Computed values

pyrochlore Lu<sub>2</sub>Ru<sub>2</sub>O<sub>7</sub>, (211) slab / DFT-r2SCAN / ΔE<sub>ads</sub>(OH) with the XC functional of this run -1.37 eV